wurtzite AlN(0001) capacitor with short-circuited Pt(111) electrodes, 8 cation planes thick, fcc Pt strained to fit the film, abrupt single-domain model, with 2/3 N added for each outermost cation at its top interface, polarized away from the top interface by PBEsol with a finer k-mesh on r2SCAN+rVV10 geometries (remark: not checked against measurements; an electrode reconstructed; an electrode reconstructed in the reference capacitor; includes any change in the interface's reconstruction) → uncorrected reaction energy for N uptake by the stoichiometric interface from N2 at 0 K 1.68 eV per N added
wurtzite Al0.67Sc0.33N(0001) capacitor with short-circuited W(110) electrodes, 8 cation planes thick, ordered alloy with zigzag chains of the rarer cation, bcc W strained to fit the film, abrupt single-domain model, with 1/3 N added for each outermost cation at its top interface, polarized toward the top interface by PBEsol on r2SCAN+rVV10 geometries (remark: not checked against measurements; includes any change in the interface's reconstruction) → uncorrected reaction energy for N uptake by the stoichiometric interface from N2 at 0 K -2.11 eV per N added